{"compound": "elementary step SiH2Cl2* → SiHCl2* + H* on NbSi2(10-12) (Si termination) with CH3O pre-adsorbed at 7.8 per nm²", "system": "1.53 nm² cell", "method": "optB88-vdW//rev-vdW-DF2", "remark": "the same calculation in rev-vdW-DF2 missed its lab check on clean surfaces' barriers; the surface itself rearranges; the saddle has no imaginary mode on a rigid slab; the layer rearranges into a higher form than its reference, and a lower one may exist", "reverse activation barrier from the separately adsorbed products [eV]": 0.78}
{"compound": "the reaction CH2CHCH2* → CH2CHCH* + H* on Ni-terminated δ-Ni2Si(100) (axes b < a < c) precovered with 11.5 Si per nm²", "system": "1.05 nm² cell", "method": "optB88-vdW//rev-vdW-DF2", "remark": "the same calculation in rev-vdW-DF2 missed its lab check on clean surfaces' barriers; the surface itself rearranges; the layer rearranges into a higher form than its reference, and a lower one may exist; the barrier may be too high, as the path starts above the reactants' lowest state", "reverse activation barrier from the separately adsorbed products [eV]": 1.31}
{"compound": "H loss from SiH4* to form SiH3* and H* on the Si-terminated (112) facet of tetragonal-phase WSi2 already carrying 7.2 Si adatoms per nm²", "system": "1.24 nm² cell", "method": "optB88-vdW//rev-vdW-DF2", "remark": "the same calculation in rev-vdW-DF2 missed its lab check on clean surfaces' barriers; the surface itself rearranges; an adsorbed state may be short-lived", "reverse activation barrier from the separately adsorbed products [eV]": 1.51}
{"compound": "the reaction SiH3CH3* → SiH2CH3* + H* on Si-terminated tetragonal MoSi2(112) precovered with 16.9 F per nm²", "system": "1.24 nm² cell", "method": "optB88-vdW//rev-vdW-DF2", "remark": "the same calculation in rev-vdW-DF2 missed its lab check on clean surfaces' barriers; the surface itself rearranges; the layer rearranges into a higher form than its reference, and a lower one may exist; an adsorbed state may be short-lived; the layer has a lower arrangement that the search missed; may include a further rebuilding of the surface; only an estimate, as no saddle converged", "reverse activation barrier from the separately adsorbed products [eV]": 0.88}